First-principles data

GaSe$_{2}$ [P-1] by r2SCAN+rVV10 → exfoliation energy 14.3 meV/Å^2, E$_{exf}$ per atom 71 meV atom⁻¹, depth of the monolayer valence band maximum below the vacuum level 4.92 eV, depth of the monolayer conduction band minimum below the vacuum level 3.82 eV, overall nucleus-to-nucleus thickness of the 2D sheet 2.98 angstrom